interstitial In atom in amorphous hydrogenated silicon carbonitride, a-SiCN:H, containing 39 at.% H, charge: +1, configurational average over supercells by DD-PBE0 on r2SCAN geometries (remark: not checked against measurements; the glass is a bond-switching model) → energy barrier to migrate 10 Å from the most stable site 1.00 eV
added Mg atom in a-Al2SiO5, charge: +2, configurational average over supercells by r2SCAN+rVV10 on r2SCAN geometries (remark: not checked against measurements; a learned potential made the glass; a lower path may be missing) → energy barrier to migrate 10 Å from the most stable site 2.07 eV